formula; space group; case; theory; remark; phononic thermal conductivity kph at 200 K [W/mK]; phononic thermal conductivity kph at 400 K [W/mK]; phononic thermal conductivity kph at 600 K [W/mK]
4H-SiC; P63mc; Sc on C's site, 4H polytype, hexagonal (h) C site, charge +3, 2 unpaired electrons, Sc relaxed off the site, like an interstitial beside a vacancy, no free-carrier scattering, 1e20 defects/cm³, averaged over directions; PBEsol (partly with r2SCAN force constants) + T-matrix and Boltzmann transport; "the same calculation in r2SCAN missed its lab check on dopants that give free carriers; the defect's scattering is probably a little low; leaves out scattering by the defect's spin or reorientation; from a small supercell, whose images affect the defect strongly"; 210; 97.8; 69.1
α-Al2O3; -; Ta substituting for Al, charge q = 0, 2S = 2, n_def = 1×10²⁰ cm⁻³, direction-averaged; r2SCAN + T-matrix and Boltzmann transport; "this method missed its lab check; leaves out scattering by the defect's spin or reorientation; may not be converged in the phonon mesh"; 35.2; 18.8; 13.4
B4 ZnO; -; Cr substituting for Zn, q = +1, S = 3/2, n_def = 1×10²⁰ cm⁻³, without phonon–carrier scattering, orientational average; r2SCAN + T-matrix and Boltzmann transport; "this method missed its lab check on dopants that give free carriers; the defect's scattering is probably a little low; leaves out scattering by the defect's spin or reorientation"; 50.2; 25.6; 16.7
zinc-blende BP; F-43m; interstitial Al, charge +2, 1 unpaired electron, no free-carrier scattering, 1e20 defects/cm³; HSE06 (partly with r2SCAN force constants) + T-matrix and Boltzmann transport; "the same calculation in r2SCAN missed its lab check on dopants that give free carriers; leaves out scattering by the defect's spin or reorientation; from a small supercell, whose images affect the defect strongly; the force constants are rough"; 400; 177; 124
rutile SnO2; P42/mnm; As on O's site, charge +3, As relaxed off the site, like an interstitial beside a vacancy, no free-carrier scattering, 1e20 defects/cm³, averaged over directions; PBEsol (partly with r2SCAN force constants) + T-matrix and Boltzmann transport; "the same calculation in r2SCAN missed its lab check on dopants that give free carriers; the defect's scattering is probably a little low"; 22.6; 14.3; 10.6
wurtzite GaN; #186; Nb substituting for Ga, charge state +1, 1 unpaired electron, free-carrier scattering neglected, defect concentration 1×10²⁰ cm⁻³, directionally averaged; PBEsol (partly with r2SCAN force constants) + T-matrix and Boltzmann transport; "the same calculation in r2SCAN missed its lab check on dopants that give free carriers; the defect's scattering is probably a little low; leaves out scattering by the defect's spin or reorientation; from a small supercell, whose images affect the defect strongly; sensitive to a small gap between the defect's levels"; 141; 84.0; 61.1
cubic BAs; #216; Ti at an interstitial site, defect conc. 1E20/cm3, q = +1, 3 unpaired e⁻, excl. free-carrier scattering; r2SCAN + T-matrix and Boltzmann transport; "this method missed its lab check on dopants that give free carriers; leaves out scattering by the defect's spin or reorientation"; 188; 102; 77.8
zinc-blende GeSi; F-43m; W on Ge's site, ordered model, charge -2, no free-carrier scattering, 1e20 defects/cm³; PBEsol (partly with r2SCAN force constants) + T-matrix and Boltzmann transport; "the same calculation in r2SCAN missed its lab check on dopants that give free carriers; from a small supercell, whose images affect the defect strongly; the real, disordered material conducts heat much less well"; 52.4; 30.8; 22.9
ZnInGaO4 (zinc indium gallium oxide); #160; Na substituting for In, direction-averaged, ordered cell, neutral charge state, n_def = 1×10^20 cm^-3; HSE06 (partly with r2SCAN force constants) + T-matrix and Boltzmann transport; "the same calculation in r2SCAN missed its lab check; the real, disordered material conducts heat much less well"; 25.2; 12.8; 8.72